Simulation summary

Compound, Space group, Method, Mean Bader charge on scandium atoms [e], Mean Bader charge on rhodium atoms [e], Mean Bader charge on gallium atoms [e]
Sc₃RhGa₃ intermetallic, "C2/m, No. 12", r2SCAN, 1.55, -1.48, -1.05